First-principles data

SiSe3 (space group Cc) by r2SCAN+rVV10 => magnetization M 0.00 μB per atom
LiBe4H3(BH4)6 (space group P42) by r2SCAN => magnetization M 0.00 μB per atom
K2RuNbO6 (space group Fm-3m) by HSE06 => magnetization M 0.00 μB per atom
Ru4C (space group P63/mmc) by r2SCAN => magnetization M 0.00 μB per atom
Pd2TiO6 (space group Cmmm) by r2SCANh => magnetization M 0.00 μB per atom
Rh(NO2)3 (space group R-3) by r2SCANh => magnetization M 0.00 μB per atom
Zr18Nb5Mo3Co2 (space group P-6m2) by r2SCAN => magnetization M 0.00 μB per atom
W2N3 (space group R-3c) by r2SCAN => magnetization M 0.00 μB per atom
Cu2Ni2O5 (space group Pna21) by r2SCAN+U => magnetization M 0.00 μB per atom
CaTi2O4 (space group I4122) by r2SCAN (remark: the magnetic order is undecided) => magnetization M 0.00 μB per atom
ReMnGe2 (space group P63/mmc) by r2SCAN (remark: the magnetic order is undecided) => magnetization M 0.73 μB per atom
Hf2Ta4VW6 (space group R-3m) by r2SCAN => magnetization M 0.00 μB per atom